Ge(100)-2×1 with the dangling bond of every dimer atom saturated by one H, etch step (*Ge)2(*GeH)GeBr + H2O(g) → (*Ge)2GeBr(OH) + *GeH2 (H2O breaking the Ge-Ge dimer bond), cell area 1.28 nm²; HSE06-D3(BJ)//r2SCAN+rVV10 (remark: r2SCAN+rVV10 missed its lab check on barriers); activation barrier relative to the adsorbed reactants 1.39 eV; E(TS) − E(separated reactants) 1.13 eV; ΔE‡_rev 1.06 eV; overall Ea (max. rise from any state to a later state) 1.39 eV